Task: estimate the Stillinger-Weber (force field) result for Cd3Zn3TeS3Se2 [Cm, monoclinic].
Answer: cell volume per atom 24.7 Å^3/atom

Task: estimate the HLE16 result for potassium aluminate (KAlO2) [Pbca, orthorhombic] (remark: doubtful).
Answer: direction-averaged hole mass mh (harmonic mean) 4.628 mₑ

Task: estimate the r2SCAN result for Cu2HfP2 [P-3m1].
Answer: density of states within about 0.2 eV of the Fermi energy 0.107 states/eV per atom

Q: What does HSE06 give for Ga4P3As [R3m, rhombohedral]?
A: The theoretical lowest direct bandgap is 2.130 eV and the direction-averaged hole mass mh (harmonic mean) is 0.222 mₑ.

Task: estimate the PBEsol+DMFT result for zinc-blende MnN [F-43m].
Answer: largest persistent d-electron local moment in the paramagnet 1.154 μB, maximum equal-time d-shell moment 2.248 μB and quasiparticle mass renormalisation 2.539

Q: What does r2SCAN+D3(BJ) give for V2Nb2S5Se3 [Pm, monoclinic]?
A: The theoretical energy gap is 0.00 eV.

Q: What does PBEsol give for Co2Pt2Ni3Al7 [P4/mmm, tetragonal] (+2% biaxial strain in (001), no Poisson relaxation)?
A: The average nearest-neighbor distance ⟨dNN⟩ is 2.526 angstrom, the shortest bond length from Co to its first coordination sphere is 2.486 angstrom and the longest Co–neighbour distance in the first coordination sphere is 2.508 angstrom.

Q: What does PET-OMAD-S (machine-learned potential) give for BaCd2P2 [P-3m1, trigonal] (+1.5% (11-20) biaxial strain)?
A: The frequency of the lowest Γ-point optical mode (negative values denote imaginary frequencies) is 64.54 cm^-1.

Q: What does PBEsol give for NiPbH6 [R-3m, rhombohedral]?
A: The electron effective mass m* is 0.27 mₑ.

Q: What does optB86b-vdW give for SnTiF6 [Fm-3m, cubic]?
A: The formation energy from the elements is -3.06 eV per atom.

Q: What does r2SCAN give for TaMnNi5Rh [Pmmm, orthorhombic] (+0.8% strain applied along the [010] axis)?
A: The longest Mn–neighbour distance in the first coordination sphere is 2.589 angstrom and the ⟨ε⊥⟩ is -0.234 %.

Q: What does BEEF-vdW give for AgHgPS4 [I-4, tetragonal] (with the lattice vectors of NaHgPS4)?
A: The electron effective mass m* is 0.23 mₑ.

Q: What does LDA give for montroydite (mercury(II) oxide) (remark: doubtful: it relaxed to a cell whose proportions differ from the given one's by over 8%)?
A: The electron effective mass m* is 0.70 mₑ.

Q: What does PET-MAD-S 1.6+D3(BJ) (machine-learned potential) give for BaLaS2F [P4/nmm]?
A: The isotropic shear modulus μ (Hill approximation) is 20.23 GPa, the Young's modulus (Voigt–Reuss–Hill average) is 53.79 GPa, the C11 is 97.59 GPa, the C12 is 39.15 GPa, the C13 is 35.66 GPa and the C33 is 66.61 GPa.

Task: estimate the r2SCAN result for In4N2AsSb [P-4m2].
Answer: theoretical energy gap 0.00 eV

Task: estimate the PBEsol result for SnGe3Pb6 [I-4m2, tetragonal] (+1.5% (001) biaxial strain).
Answer: cell volume per atom 35.1 Å^3/atom